Calculated properties

CuCrZrS4 (space group P2/m) was studied in DFT-r2SCAN, where its Neel temperature equals 63 K, its mean field temperature equals 109 K, its Curie Weiss temperature equals 39 K, its magnon bandwidth equals 35 meV, its fastest magnon speed equals 4.8 km/s and its slowest magnon speed equals 2.7 km/s.

RbCoTiSe$_{3}$ (space group P2$_{1}$/m, #11) was studied in DFT-r2SCAN, where its nearest neighbours (Co–Se) equals 2.37 Å, its nearest neighbours (Ti–Se) equals 2.53 Å and its nearest neighbours (Rb–Se) equals 3.38 Å.

Within DFT-r2SCAN, L12 TiIr$_{3}$ is found to have an elastic constant (C11) of 475 GPa, an elastic constant (C12) of 243 GPa and an elastic constant (C44) of 250 GPa.

Within DFT-r2SCAN, Ti$_{2}$TaRu$_{3}$ (space group P4/mmm, #123) is found to have an energy of formation of -0.69 eV/atom.

Ag$_{4}$In$_{3}$Sn (space group Pmm2, #25) was studied in DFT-r2SCAN, where its plasma frequency equals 6.38 eV, its rms Fermi velocity equals 10.7 ×10⁵ m/s, its resistivity times mean free path equals 13.3 ×10⁻¹⁶ Ω m², its lowest plasma frequency equals 5.33 eV, its highest plasma frequency equals 6.98 eV and its resistivity times mean free path along best axis equals 11.4 ×10⁻¹⁶ Ω m².

Within DFT-r2SCAN, CaYIn$_{4}$ (space group Pmmm, #47) is found to have an elastic constant (C11) of 68.3 GPa, an elastic constant (C12) of 36.8 GPa, an elastic constant (C13) of 35.6 GPa, an elastic constant (C22) of 95.0 GPa, an elastic constant (C23) of 43.6 GPa and an elastic constant (C33) of 91.0 GPa.

Within DFT-r2SCAN, Y$_{2}$Pd$_{3}$Ga$_{9}$ (space group C2/c, #15) is found to have a nearest neighbours (Pd–Ga) of 2.57 Å and a nearest neighbours (Y–Ga) of 3.02 Å.

Sc2Cu4Ga3Al (space group P-4m2) was studied in DFT-r2SCAN, where its states at the Fermi level equals 0.48 per eV per atom.

Within DFT-r2SCAN, Cu$_{2}$Au$_{4}$AlSn (space group R-3m, #166) is found to have an electrons per atom (filled shells, Sn 5s) of 1.7, a band centre from the Fermi level (filled shells, Sn 5s) of -7.65 eV, an electrons per atom (filled shells, Sn 5p) of 3.1 and a band centre from the Fermi level (filled shells, Sn 5p) of -4.15 eV.

Within DFT-r2SCAN, YMgAu$_{2}$Al$_{2}$ (space group P-3m1, #164) (remark: metallic, and in good metals electrons carry most of the heat) is found to have a bulk over shear modulus of 2.17, a longitudinal sound speed of 4.36 km/s, a transverse sound speed of 2.33 km/s, a mean sound speed of 2.60 km/s, a Debye temperature of 288 K and a minimum lattice thermal conductivity of 0.70 W/(m K).

Within DFT-r2SCAN, Ca3Ni6Pd2Pt (space group R-3m) is found to have a calculated band gap with spin-orbit coupling of 0.00 eV.

V2MoAu (space group P4/mmm) was studied in DFT-r2SCAN (remark: metallic, and in good metals electrons carry most of the heat), where its bulk over shear modulus equals 2.13, its longitudinal sound speed equals 5.26 km/s, its transverse sound speed equals 2.83 km/s, its mean sound speed equals 3.16 km/s, its Debye temperature equals 381 K and its minimum lattice thermal conductivity equals 1.0 W/(m K).